Calculated properties

According to r²SCAN, AlRh6Ti5(112) surface (space group Immm) has a work function of 3.97 eV.